In2MgSr3 [P2/m, #10] by DFT-r2SCAN → lattice constant a 5.776 Å, lattice constant b 4.097 Å, lattice constant c 9.158 Å, density 4.170 g/cm³, mean distance to the nearest neighbour 3.497 Å, mean distance from Mg to its 14 nearest neighbours 3.779 Å